{"compound": "α-alumina", "system": "Br incorporated on the O sublattice (BrO), total magnetization (μB): 1 for q = +2, 0 for q = +1, metastable minimum for q = +1", "method": "DD-r²SCAN", "remark": "one charge is never the lowest (negative U); such values missed their lab check", "photoluminescence linewidth at 0 K for recombination of a conduction-band electron with the defect in charge state +2 [eV]": 0.75}
{"compound": "polar orthorhombic hafnium oxide", "space_group": "Pca2₁", "system": "Hf vacancy defect (VHf), total magnetization (μB): 1 for q = -3, 0 for q = -4, metastable minimum for q = -4", "method": "HISS", "remark": "one charge is never the lowest (negative U); such values missed their lab check", "photoluminescence linewidth at 0 K for recombination of a conduction-band electron with the defect in charge state -3 [eV]": 0.60, "PL FWHM (0 K, hole capture, initial charge -4) [eV]": 0.57}
{"compound": "4H-silicon carbide", "space_group": "P6₃mc", "system": "F incorporated on the C sublattice (FC), C site with quasi-cubic stacking, spin magnetic moments of 1 μB in the 0 charge state and 0 μB in the -1 charge state, with the -1 state in a metastable atomic configuration", "method": "DD-r²SCAN", "remark": "such values missed their lab check", "PL FWHM (0 K, hole capture, initial charge -1) [eV]": 0.48}
{"compound": "diamond cubic silicon", "space_group": "Fd3̄m", "system": "H in an interstitial position adjacent to a Ge substitutional (Hᵢ–Ge_Si), total magnetization (μB): 1 for q = 0, 0 for q = -1, metastable minimum for q = 0", "method": "HSE", "remark": "one charge is never the lowest (negative U); such values missed their lab check", "photoluminescence linewidth at 0 K for recombination of a conduction-band electron with the defect in charge state 0 [eV]": 0.13, "PL FWHM (0 K, hole capture, initial charge -1) [eV]": 0.10}
{"compound": "beta-Si3N4", "space_group": "P63/m", "system": "interstitial Ir, net spin 1 μB at charge -2 and 0 μB at charge -3, in a metastable form at charge -2", "method": "HISS", "remark": "one charge is never the lowest (negative U); such values missed their lab check", "photoluminescence linewidth at 0 K for recombination of a conduction-band electron with the defect in charge state -2 [eV]": 0.55}
{"compound": "wurtzite gallium nitride", "system": "Ga vacancy defect adjacent to Sn incorporated on the Ga sublattice (VGa–SnGa), spin-polarized, total moment 1 μB at charge state -1 and 0 μB at charge state -2", "method": "DD-r²SCAN", "remark": "such values missed their lab check", "photoluminescence linewidth at 0 K for recombination of a conduction-band electron with the defect in charge state -1 [eV]": 0.44, "PL FWHM (0 K, hole capture, initial charge -2) [eV]": 0.39}
{"compound": "zinc-blende SiGe", "space_group": "F-43m", "system": "vacancy of Si, an ordered alloy, net spin 2 μB at charge 0 and 3 μB at charge -1, in a metastable form at charge 0", "method": "r²SCAN", "remark": "the spin is unsure; such values missed their lab check", "photoluminescence linewidth at 0 K for recombination of a conduction-band electron with the defect in charge state 0 [eV]": 0.06, "PL FWHM (0 K, hole capture, initial charge -1) [eV]": 0.04}
{"compound": "monoclinic zirconia", "system": "Re incorporated on the Zr sublattice (ReZr), spin-polarized, total moment 1 μB at charge state +2 and 2 μB at charge state +1", "method": "r²SCAN", "remark": "such values missed their lab check", "photoluminescence linewidth at 0 K for recombination of a conduction-band electron with the defect in charge state +2 [eV]": 0.53}
{"compound": "cubic diamond (carbon)", "system": "F substitutional (FC), spin-polarized, total moment 0 μB at charge state +1 and 1 μB at charge state 0", "method": "HISS", "remark": "such values missed their lab check", "photoluminescence linewidth at 0 K for recombination of a conduction-band electron with the defect in charge state +1 [eV]": 0.79, "PL FWHM (0 K, hole capture, initial charge 0) [eV]": 0.21}
{"compound": "IGZO", "space_group": "P2/m", "system": "S incorporated on the O sublattice (SO), cation-ordered structure, O site coordinated by 1 Ga + 3 In, average distance 2.15 Å, total magnetic moment 1 μB for q = +1 and 0 μB for q = 0, metastable configuration for q = +1", "method": "HISS", "remark": "one charge is never the lowest (negative U); such values missed their lab check", "photoluminescence linewidth at 0 K for recombination of a conduction-band electron with the defect in charge state +1 [eV]": 0.52}
{"compound": "cubic GaP", "system": "Tc dopant on a Ga site, total spin moment of 0 μB in the 0 charge state and 1 μB in the -1 charge state", "method": "HISS", "remark": "such values missed their lab check", "photoluminescence linewidth at 0 K for recombination of a conduction-band electron with the defect in charge state 0 [eV]": 0.15, "PL FWHM (0 K, hole capture, initial charge -1) [eV]": 0.16}
{"compound": "low quartz (silica)", "system": "Cu incorporated on the Si sublattice (CuSi), spin-polarized, total moment 2 μB at charge state -1 and 1 μB at charge state -2", "method": "DD-r²SCAN", "remark": "such values missed their lab check", "photoluminescence linewidth at 0 K for recombination of a conduction-band electron with the defect in charge state -1 [eV]": 0.63, "PL FWHM (0 K, hole capture, initial charge -2) [eV]": 0.62}
{"compound": "w-aluminum nitride", "system": "N vacancy defect (VN), spin-polarized, total moment 1 μB at charge state 0 and 0 μB at charge state -1", "method": "r²SCAN", "remark": "the spin is unsure; a lower electronic state was found; such values missed their lab check", "PL FWHM (0 K, hole capture, initial charge -1) [eV]": 0.55}
{"compound": "diamond-cubic germanium", "system": "Sb–vacancy pair (E center) (VGe–SbGe), spin-polarized, total moment 1 μB at charge state -2 and 0 μB at charge state -3", "method": "HSE", "remark": "less sure for a partly filled level; depends on the cell's size; such values missed their lab check", "photoluminescence linewidth at 0 K for recombination of a conduction-band electron with the defect in charge state -2 [eV]": 0.06, "PL FWHM (0 K, hole capture, initial charge -3) [eV]": 0.05}
{"compound": "hafnium silicate", "space_group": "I4₁/amd", "system": "O vacancy defect (VO), spin-polarized, total moment 0 μB at charge state -2 and 1 μB at charge state -3", "method": "r²SCAN", "remark": "the spin is unsure; a lower electronic state was found; such values missed their lab check", "PL FWHM (0 K, hole capture, initial charge -3) [eV]": 0.54}